DFT results

Formula & Symmetry & Method & Electronic specific heat coefficient γ including spin-orbit coupling [mJ/(mol K²)] \\
\hline
Li3MgPb4 & Im-3m & PBEsol with the coupling to phonons, with spin-orbit coupling & 14.70 \\